DFT results

Compound; Symmetry; Theory; Incompressibility [GPa]
RuRe₅N₂; P2/m, no. 10; DFT-r2SCAN; 396